Calculated properties

Formula & Space group & Theory & Optical absorption per unit volume of a small spherical particle in water between 400 and 700 nm [μm²/μm³] & Optical absorption per unit volume of a small spherical particle in water between 700 and 1350 nm [μm²/μm³] \\
\hline
WTa & C2/m, no. 12 & r²SCAN & 13 & 5.2 \\